With r2SCAN+U shifted to the HSE06 gap, we obtain for BaLu2CoO5 (barium lutetium cobalt oxide) (Pnma, no. 62) a refractive index at 589 nm (along a) of 2.10, a refractive index at 589 nm (along b) of 2.06 and a refractive index at 589 nm (along c) of 2.09. Calculations on NaIn(PO4)F (C2/c, no. 15) with r2SCAN shifted to the HSE06 gap yield a refractive index at 589 nm (at 22° from c) of 1.60, a refractive index at 589 nm (at 47° from a) of 1.62 and a refractive index at 589 nm (along b) of 1.62. Calculations on K2Y4Cu4Se9 (potassium yttrium copper selenide) (C2/m, no. 12) with r2SCAN shifted to the HSE06 gap yield a refractive index at 589 nm (at 20° from a) of 2.79, a refractive index at 589 nm (along b) of 2.83 and a refractive index at 589 nm (at 39° from c) of 2.99. Calculations on Cu2O(AsO4) (Pc, no. 7) with r2SCAN shifted to the HSE06 gap yield a refractive index at 589 nm (along b) of 2.38, a refractive index at 589 nm (nearly perpendicular to the ab plane) of 2.99 and a refractive index at 589 nm (at 5° from a) of 3.12.